First-principles data

compound, case, theory, remark, ³⁵Cl isotropic hyperfine coupling constant [MHz], axial part b of the chlorine-35 hyperfine interaction (where A∥ = a + 2b) [MHz]
4H-carborundum, "chlorine-vacancy pair (ClC–VSi), 4H polytype, charge +2, spin 3/2, on the hexagonal site of Si and the quasi-cubic site of C, about Cs symmetry, nucleus: Cl with 3 Si at 2.29 to 2.34 Å, part of the defect, 3.04 Å from the atom with the most spin", PBEsol on HSE06 geometries, a state with opposed spins is lower; the ground state is unsure; the isotropic part lacks core polarization; in a test radical the isotropic part was over 25% off the all-electron value, 16.2, 2.18
cubic diamond (carbon), "chlorine substitutional (ClC), charge +1, spin 1, about C2v symmetry, nucleus: Cl with 4 C at 1.69 to 2.03 Å, part of the defect, 2.03 Å from the atom with the most spin", HSE06, the isotropic part lacks core polarization; in a test radical the isotropic part was over 25% off the all-electron value, 268, -9.38